| Crystal | Case | Method | Electron affinity (EA) [eV] |
|---|---|---|---|
| chalcopyrite-type CuPN₂ | (110) face, N-terminated, with CuP beneath, from the bulk band edges | hybrid DFT (HSE06) | 2.9 |
| chalcopyrite ZnGeSb₂ | (101) face, terminated by a half layer of Sb, with Zn, Sb and Ge beneath, from the bulk band edges | hybrid DFT (HSE06) | 3.7 |